Calculated properties

crystal  case  theory  remark  O 1s binding energy shift without final-state effects, relative to the O average in the defect-free film [eV]  initial-state O 1s core-level binding energy shift relative to the same atom in the defect-free structure [eV]
amorphous In-Zn oxide (In:Zn = 1:1)  O atom (bonded to 2 In and 2 Zn; 3.50 Å from the defect) at interstitial H (charge -1; as a hydroxyl; nearest metals Zn at 2.5 Å, Zn at 2.7 Å, In at 2.8 Å, In at 2.8 Å and In at 3.0 Å)  r2SCAN  not checked against measurements; a learned potential made the glass; it may ionize in a larger cell; metals trap two of the electrons, and in HSE06 such forms are almost never as stable as charge +1; without the cell's charged background, about 0.2 eV higher per unit of positive charge; with the core hole its sign may differ  -0.10  -0.41